Simulation summary

Within r2SCAN + T-matrix and Boltzmann transport, a gallium-for-zinc substitution in ZnSe (zinc selenide) (q = +1, without phonon-carrier scattering) (remark: this method missed its lab check on dopants that give free carriers; the defect's scattering is probably a little low) is found to have a phonon thermal conductivity at room temperature and a defect density of 1 × 10¹⁷ cm⁻³ of 18.2 W/m-K, a lattice thermal conductivity at room temperature for a defect concentration of 1 × 10¹⁸ cm⁻³ of 18.2 W/m-K, a lattice thermal conductivity at room temperature for a defect concentration of 1 × 10¹⁹ cm⁻³ of 18.0 W/m-K, a lattice contribution to the thermal conductivity at room temperature with 1 × 10²⁰ defects per cm³ of 17.0 W/m-K and a lattice part of the thermal conductivity at room temperature with 1 × 10²¹ defects per cm³ of 12.7 W/m-K. A lead-for-zinc substitution in ZnO (zinc oxide) (neutral defect, directionally averaged) was studied in HSE06 (partly with r2SCAN force constants) + T-matrix and Boltzmann transport (remark: the same calculation in r2SCAN missed its lab check), where its phonon thermal conductivity at room temperature and a defect density of 1 × 10¹⁷ cm⁻³ equals 53.9 W/m-K, its lattice thermal conductivity at room temperature for a defect concentration of 1 × 10¹⁸ cm⁻³ equals 52.0 W/m-K, its lattice thermal conductivity at room temperature for a defect concentration of 1 × 10¹⁹ cm⁻³ equals 44.2 W/m-K, its lattice contribution to the thermal conductivity at room temperature with 1 × 10²⁰ defects per cm³ equals 26.9 W/m-K and its lattice part of the thermal conductivity at room temperature with 1 × 10²¹ defects per cm³ equals 9.59 W/m-K. Ta on C's site in 4H-SiC in P63mc (4H polytype, quasi-cubic (k) C site, charge +2, 1 unpaired electron, Ta relaxed off the site, no free-carrier scattering, 1e20 defects/cm³, averaged over directions) was studied in r2SCAN + T-matrix and Boltzmann transport (remark: this method missed its lab check on dopants that give free carriers; the defect's scattering is probably a little low; leaves out scattering by the defect's spin or reorientation), where its lattice thermal conductivity (T = 300 K, boundary mean free path Λ_b = 20 nm) equals 19.9 W/m-K, its lattice thermal conductivity (T = 300 K, boundary mean free path Λ_b = 100 nm) equals 34.5 W/m-K and its lattice thermal conductivity (T = 300 K, boundary mean free path Λ_b = 1000 nm) equals 47.8 W/m-K. A phosphorus interstitial defect in zinc-blende Ge0.5Si0.5 (ordered host, defect in charge state -1, excluding free-carrier scattering) was studied in r2SCAN + T-matrix and Boltzmann transport (remark: this method missed its lab check on dopants that give free carriers; rough, as it's largely extrapolated to long waves; the real, disordered material conducts heat much less well), where its lattice part of the thermal conductivity at room temperature with 1 × 10²¹ defects per cm³ equals 8.33 W/m-K. A lanthanum-for-boron substitution in c-boron phosphide (defect charge +1, spin moment 1 μ_B, off-site La configuration, scattering by free carriers excluded) was studied in HSE06 (partly with r2SCAN force constants) + T-matrix and Boltzmann transport (remark: the same calculation in r2SCAN missed its lab check on dopants that give free carriers; leaves out scattering by the defect's spin or reorientation; rough, as its electronic state depends on the k-points), where its phonon thermal conductivity at room temperature and a defect density of 1 × 10¹⁷ cm⁻³ equals 527 W/m-K, its lattice thermal conductivity at room temperature for a defect concentration of 1 × 10¹⁸ cm⁻³ equals 474 W/m-K, its lattice thermal conductivity at room temperature for a defect concentration of 1 × 10¹⁹ cm⁻³ equals 297 W/m-K and its lattice contribution to the thermal conductivity at room temperature with 1 × 10²⁰ defects per cm³ equals 92.5 W/m-K. An arsenic-for-nitrogen substitution in β-silicon nitride in P63/m, no. 176 (N site (Wyckoff 6h), charge state -2, off-centre As, phonon scattering by free carriers excluded, 1×10²⁰ defects cm⁻³, averaged over directions) was studied in HSE06 (partly with r2SCAN force constants) + T-matrix and Boltzmann transport (remark: the same calculation in r2SCAN missed its lab check on dopants that give free carriers; the defect's scattering is probably a little low; may not be converged in the phonon mesh; this method makes the pure crystal's conductivity far too high), where its κ_lat at room temperature with the defect modeled as a pure force-constant perturbation equals 87.6 W/m-K. V on Al's site in alpha-Al2O3 in R-3c (neutral, 2 unpaired electrons, 1e20 defects/cm³, averaged over directions) was studied in HSE06 (partly with r2SCAN force constants) + T-matrix and Boltzmann transport (remark: the same calculation in r2SCAN missed its lab check; leaves out scattering by the defect's spin or reorientation), where its lattice thermal conductivity (T = 300 K, boundary mean free path Λ_b = 20 nm) equals 12.1 W/m-K, its lattice thermal conductivity (T = 300 K, boundary mean free path Λ_b = 100 nm) equals 19.9 W/m-K and its lattice thermal conductivity (T = 300 K, boundary mean free path Λ_b = 1000 nm) equals 29.2 W/m-K. Within HSE06 (partly with r2SCAN force constants) + T-matrix and Boltzmann transport, a gallium-for-beryllium substitution in bromellite (beryllium oxide) (q = -1, without phonon-carrier scattering, orientational average) (remark: the same calculation in r2SCAN missed its lab check on dopants that give free carriers; the defect's scattering is probably a little low) is found to have a phonon thermal conductivity at room temperature and a defect density of 1 × 10¹⁷ cm⁻³ of 381 W/m-K, a lattice thermal conductivity at room temperature for a defect concentration of 1 × 10¹⁸ cm⁻³ of 369 W/m-K, a lattice thermal conductivity at room temperature for a defect concentration of 1 × 10¹⁹ cm⁻³ of 294 W/m-K, a lattice contribution to the thermal conductivity at room temperature with 1 × 10²⁰ defects per cm³ of 115 W/m-K and a lattice part of the thermal conductivity at room temperature with 1 × 10²¹ defects per cm³ of 26.8 W/m-K. A barium-for-indium substitution in bixbyite indium oxide (In site with S6 symmetry, charge state -1, free-carrier scattering neglected) was studied in HSE06 (partly with r2SCAN force constants) + T-matrix and Boltzmann transport (remark: the same calculation in r2SCAN missed its lab check on dopants that give free carriers; the defect's scattering is probably a little low; rough, as an atom is too loosely held to be harmonic), where its phonon thermal conductivity at room temperature and a defect density of 1 × 10¹⁷ cm⁻³ equals 12.8 W/m-K, its lattice thermal conductivity at room temperature for a defect concentration of 1 × 10¹⁸ cm⁻³ equals 12.7 W/m-K, its lattice thermal conductivity at room temperature for a defect concentration of 1 × 10¹⁹ cm⁻³ equals 12.4 W/m-K, its lattice contribution to the thermal conductivity at room temperature with 1 × 10²⁰ defects per cm³ equals 10.3 W/m-K and its lattice part of the thermal conductivity at room temperature with 1 × 10²¹ defects per cm³ equals 5.73 W/m-K. A gadolinium-for-indium substitution in ZnInGaO4 (indium gallium zinc oxide) in R3m, no. 160 (direction-averaged, ordered cell, neutral charge state, n_def = 1×10^20 cm^-3) was studied in r2SCAN + T-matrix and Boltzmann transport (remark: this method missed its lab check; the real, disordered material conducts heat much less well), where its lattice thermal conductivity (T = 300 K, boundary mean free path Λ_b = 20 nm) equals 5.37 W/m-K, its lattice thermal conductivity (T = 300 K, boundary mean free path Λ_b = 100 nm) equals 9.32 W/m-K and its lattice thermal conductivity (T = 300 K, boundary mean free path Λ_b = 1000 nm) equals 15.4 W/m-K.